With r²SCAN, we obtain for Ni₂CoTeO₆ [R3, no. 146] a formation energy per atom of -1.17 eV/atom. As measured, CaO2 (tetragonal, I4/mmm) has a formation enthalpy of -659 kJ/mol. Calculations on CaO₂ [Immm, no. 71] with r²SCAN yield a formation energy per atom of -2.14 eV/atom. With r2SCAN+U, we obtain for DyMnO3 [Pnma] a formation energy per atom of -3.07 eV/atom. Calculations on CoB2 [Fm-3m] with GGA-PBE yield a formation energy per atom of 0.37 eV/atom. Calculations on Hf2TaO6Br [Cmcm] with r2SCAN+rVV10 yield a formation energy per atom of -3.13 eV/atom. With r²SCAN, we obtain for Cs₃NiO₂(O₂)₂ [P1̄, no. 2] a formation energy per atom of -1.07 eV/atom. Calculations on O₂H₄SeBr₂ [P1, no. 1] with r2SCAN+rVV10 yield a formation energy per atom of -0.69 eV/atom. Calculations on SrPt2In3 [P6/mmm] with r²SCAN yield a formation energy per atom of -0.70 eV/atom. Calculations on Li₃Fe₂As₃O₈ [Pm, no. 6] with r2SCAN+U yield a formation energy per atom of -1.56 eV/atom. With HSE, we obtain for Y(SeO3)F [P21/m] a formation energy per atom of -2.49 eV/atom. Calculations on AgXeF₉ [I4/m, no. 87] with r2SCAN+D4 yield a formation energy per atom of -0.91 eV/atom. With r2SCAN+rVV10, we obtain for RbInS₂ [I4̄2d, no. 122] a formation energy per atom of -1.13 eV/atom. With r²SCAN, we obtain for Li2MnH4 [Fd-3m] a formation energy per atom of -0.26 eV/atom. With r2SCAN+rVV10, we obtain for Li₂SnSe₃ [Cc, no. 9] a formation energy per atom of -0.95 eV/atom. Calculations on GdCdTl [P6₃mc, no. 186] with r²SCAN yield a formation energy per atom of -0.41 eV/atom. With r2SCAN+U, we obtain for Sr₂FeO₃ [Immm, no. 71] a formation energy per atom of -2.57 eV/atom.